- amorphous Al3Li, melt-quenched: GGA-PBEsol (remark: a learned potential made the glass) d<sub>min</sub>(Li–Li) 2.54 Å, minimum Li–Al nearest-neighbour separation 2.58 Å, d<sub>min</sub>(Al–Al) 2.58 Å